DFT-PBEsol predicts that a sheet of AlSb has a lattice constant a of 3.414 Å and a height between the outermost atoms of 5.960 Å.
DFT-r2SCAN predicts that In substituting for Mg (next to 10 Mg and 2 Sb) in Mg6CuSb (space group Amm2) (2.08% In) has a lattice constant a of 4.980 Å, a lattice constant b of 6.150 Å, a lattice constant c of 11.08 Å, a mean distance from the doped site to its 12 nearest neighbours of 3.123 Å and a change in volume per atom of -0.310 %.
DFT-PBE gives an oxygen-on-nitrogen substitution (O_N) (next to 1 Al and 4 Sc) in ScAl2N3 (scandium aluminum nitride) (space group P-3m1) (1-in-18 replacement) a lattice constant a of 3.493 Å, a lattice constant c of 12.75 Å, a mean distance from the doped site to its 5 nearest neighbours of 2.153 Å and a change in volume per atom of -0.172 %.
DFT-PBE predicts that CdZnO2 (cadmium zinc oxide) (space group P3m1) has a lattice constant a of 3.437 Å and a lattice constant c of 17.01 Å.